When Pt4Se7Te (space group Cm) (-0.8% biaxial strain in the (001) plane) is calculated with rev-vdW-DF2, the atomic volume is 21 Å^3/atom.

We ran DFT-LDA on tantalum vanadium sulfide (TaVS₅) (space group Pmm2) (at a pressure of 6 GPa) and found that its atomic volume is 19 Å^3/atom.